First-principles data

According to PBEsol molecular dynamics, one impact of a neutral 14 eV Ar atom on (0001) face of graphite (angle to normal: 60°, impact parameters: 1.38 Å and 1.31 Å (two top-layer C atoms), slab temperature: 0 K) (remark: not checked against measurements; one trajectory, not a mean) has a number of ruptured substrate bonds in the final configuration of 0.00.